DFT results

Formula  Symmetry  Method  Result
Mg2Pt3Ge  P63/mmc  r²SCAN  interband ε_2 at 3 eV 11; interband ε_2 at 5 eV 6.6
Yb2Te4O11  C2/c  r²SCAN  convex hull distance ΔE_hull 0.0 meV/atom; cohesive energy per atom 4.46 eV per atom; mass density 7.09 g/cm^3; formation enthalpy with spin-orbit coupling -1.847 eV per atom